Computed values

| crystal | space group | system | functional | remark | result | lab value |
|---|---|---|---|---|---|---|
| InGa7Se5S3 | P3m1 | at 3 GPa | HSE06+D3 | - | computed VBM–CBM gap 1.68 eV | - |
| Zr2BiAs | R-3m | - | HSE06 | - | DOS within ~0.2 eV of E_F 0.353 states/eV per atom; Fermi velocity averaged over the Fermi surface 4.630 10⁵ m/s; VRH shear modulus G 52.48 GPa; Hill Young's modulus E_H 134.8 GPa; elastic tensor component C11 162.8 GPa; elastic tensor component C12 62.05 GPa | - |
| Al3Te2 | R-3m | - | r2SCAN | - | E_form -0.06 eV per atom | - |
| Y6C2N | C2/m | - | SevenNet-l3i5 (machine-learned potential) | - | E_form -0.61 eV per atom | - |
| ScAuSnS4 | Imma | - | HSE06 | - | computed smallest direct gap 0.651 eV | - |
| Au2C2N2SeS | Pm | - | PBEsol | - | E_form 0.48 eV per atom | - |
| YPt4Ag | F-43m | - | PET-OMat-S (machine-learned potential) | - | bulk modulus K 161 GPa | - |
| HfSnTe4 | P-3m1 | at 4 GPa | r²SCAN+rVV10 | - | DOS within ~0.4 eV of E_F 0.309 states/eV per atom | - |
| Ta4Ti3 | P6/mmm | - | PBEsol | doubtful: the cell is unstable against strain in DFT | VRH shear modulus G 25.68 GPa; Hill Young's modulus E_H 73.15 GPa; elastic tensor component C11 186.1 GPa; elastic tensor component C12 130.7 GPa; elastic tensor component C13 144.6 GPa; elastic tensor component C33 270.8 GPa | - |
| ScPdNiGa | P63mc | - | PET-OMat-S (machine-learned potential) | - | elastic tensor component C44 34.11 GPa; isotropic Poisson ratio (VRH) 0.344; longitudinal acoustic velocity (polycrystalline average) 4.854 km/s; polycrystalline transverse sound velocity 2.366 km/s; Θ_D (elastic) 314.0 K | - |
| Ti3TaAl2C2 | P3m1 | +0.75% biaxial strain in the (10-10) plane | PBEsol | - | average volume per atom 13.9 A^3/atom | - |
| Sn3PtS7Te | R3m | +2% uniaxial strain along [0001] | HSE06 | - | average volume per atom 24.5 A^3/atom | - |
| Hf4Sb2AsP | P-3m1 | - | SevenNet-0 (machine-learned potential) | - | VRH shear modulus G 28.65 GPa; Hill Young's modulus E_H 78.90 GPa; elastic tensor component C11 123.1 GPa; elastic tensor component C12 84.31 GPa; elastic tensor component C13 105.7 GPa; elastic tensor component C33 153.8 GPa | - |
| Mg2SiS4 | P-3m1 | -2% uniaxial strain along [11-20] | r²SCAN+D3(BJ) | - | average electron effective mass 0.34 m₀ | - |
| KBi2NbO6 | C2/m | - | r²SCAN50 | - | computed smallest direct gap 7.171 eV | - |
| Ti2CuAl2 | I4mm | +2% biaxial strain in the (001) plane | WC | - | computed VBM–CBM gap 0.00 eV | - |
| Ir4CoAl5 | P4/mmm | -1.2% biaxial strain in the (001) plane | PBEsol+DMFT | - | maximum long-time d-shell magnetic moment in the paramagnetic phase 0.353 Bohr magnetons; largest unscreened (instantaneous) d-shell local moment 1.361 Bohr magnetons; mass enhancement m*/m 1.388 | - |
| VPd3 | Pm-3m | spins tetrahedral | LDA | - | total magnetic moment per atom 0.00 μB/atom | - |
| CoNiSi4 | Pmmn | - | PBEsol | - | DOS within ~0.4 eV of E_F 0.195 states/eV per atom | - |
| In3GaAl2As6 | Cm | - | HSE06 | - | E_form -0.46 eV per atom | - |
| Cd3Zn5Te8 | R3m | - | PET-MAD-S 1.6 (machine-learned potential) | - | average volume per atom 30.9 A^3/atom | - |
| RbHg2InTe4 | I222 | - | HSE06 | - | average volume per atom 40.7 A^3/atom | - |
| Cs3Rb3Bi2 | P3m1 | - | HSE06 | - | computed VBM–CBM gap 0.28 eV | - |
| CaRu2BSi2 | P4/mmm | - | LDA | doubtful: it includes the strain energy of another functional's geometry | E_form -0.58 eV per atom | - |
| In4AlP4Sb | Imm2 | +3% biaxial strain in the (001) plane, other dimensions held | r2SCAN | - | computed VBM–CBM gap 0.46 eV | - |
| C4Cl4S3 | P-1 | - | r²SCAN+D3(BJ) | - | E_form -0.02 eV per atom | - |
| MoSe2 | P-6m2 | at 2 GPa | GFN1-xTB (tight binding) | doubtful: it relaxed to a cell whose proportions differ from the given one's by over 8% | computed VBM–CBM gap 1.08 eV | MoSe2 (2H, P63/mmc) at ambient pressure: band gap 1.1 eV (indirect, bulk) |
| MgGa2SnN4 | Fmm2 | - | PET-OMAD-S (machine-learned potential) | - | average volume per atom 12.6 A^3/atom | - |
| KCaHgSb | P-43m | on the lattice of KBaHgSb | PET-OMat-S+D3(BJ) (machine-learned potential) | - | longitudinal acoustic velocity (polycrystalline average) 2.445 km/s; polycrystalline transverse sound velocity 1.579 km/s; Θ_D (elastic) 157.3 K | - |
| Mn3AuN | P-4m2 | +3% biaxial strain in the (110) plane, other dimensions held | MACE-MPA-0 (machine-learned potential) | - | energy relative to the unstrained structure 19.67 meV/atom; average in-plane stress (σ_xx + σ_yy)/2 (tensile > 0) 7.796 GPa | - |
| Mn3Pt2Fe3 | R-3m | - | PBEsol | not the ground state; without LO-TO splitting | highest Γ-point phonon frequency 253 cm⁻¹ | - |
| C2H2N6O4 | P21/c | - | PBEsol+D3(BJ) | - | computed VBM–CBM gap 3.07 eV | - |